Q: What does harmonic transition-state theory on optB88-vdW//rev-vdW-DF2 give for MoI$_2$* → MoI* + I* on Mo(321) (remark: the same calculation in rev-vdW-DF2 missed its lab check on barriers; DFT didn't follow the whole path)?
A: The log10 of the rate constant of the forward reaction in s⁻¹ at 200 °C is 9.9, the log10 of the rate constant of the forward reaction in s⁻¹ at 300 °C is 10.3, the log10 of the rate constant of the forward reaction in s⁻¹ at 400 °C is 10.6 and the log10 of the reverse rate constant in s⁻¹ at 300 °C, per site at unit coverages is 10.8.

Task: estimate the harmonic transition-state theory on optB88-vdW//rev-vdW-DF2 result for the reaction CH2CHCHCH2O* + O* → CH2CHCHCHO* + OH* on Ru(0001) (remark: the same calculation in rev-vdW-DF2 missed its lab check on barriers).
Answer: log10 k$_{fwd}$ (s⁻¹ per site, unit coverages) at 200 °C -3.4, log10 k$_{fwd}$ (s⁻¹ per site, unit coverages) at 300 °C -0.5, log10 k$_{fwd}$ (s⁻¹ per site, unit coverages) at 400 °C 1.6 and log10 of the reverse rate constant in s⁻¹ at 300 °C, per site at unit coverages 1.2

Task: estimate the harmonic transition-state theory on optB88-vdW//rev-vdW-DF2 result for the conversion of adsorbed RhH(CO)$_2$ and adsorbed hydrogen into adsorbed Rh(CO)$_2$ and adsorbed H$_2$ on Rh(111) (remark: the same calculation in rev-vdW-DF2 missed its lab check on barriers; the barrier may be too low, as DFT didn't follow the whole path).
Answer: log10 k$_{fwd}$ (s⁻¹ per site, unit coverages) at 200 °C 4.9, log10 k$_{fwd}$ (s⁻¹ per site, unit coverages) at 300 °C 6.8, log10 k$_{fwd}$ (s⁻¹ per site, unit coverages) at 400 °C 8.2 and log10 of the reverse rate constant in s⁻¹ at 300 °C, per site at unit coverages 9.6

Task: estimate the harmonic transition-state theory on rev-vdW-DF2 result for the conversion of adsorbed CH$_2$CHCH(CH$_2$)O and adsorbed oxygen into adsorbed CH$_2$CH(O)CHCH and adsorbed OH on Ir(111) (remark: this method missed its lab check on barriers).
Answer: log10 k$_{fwd}$ (s⁻¹ per site, unit coverages) at 200 °C -0.1, log10 k$_{fwd}$ (s⁻¹ per site, unit coverages) at 300 °C 2.2, log10 k$_{fwd}$ (s⁻¹ per site, unit coverages) at 400 °C 3.8 and log10 of the reverse rate constant in s⁻¹ at 300 °C, per site at unit coverages 4.4